According to r2SCAN on HSE06 geometries, a V<sub>N</sub>-Ca<sub>Al</sub> pair in 2H-aluminum nitride (charge -1, spin 1/2, about C1 symmetry, nucleus: Ca with 4 N at 2.20 to 2.95 Å, part of the defect, 2.94 Å from the atom with the most spin) has an eQV_zz/h for ⁴³Ca of 1.47 MHz and a net unpaired spin inside the atomic Voronoi polyhedron of 0.140 electrons.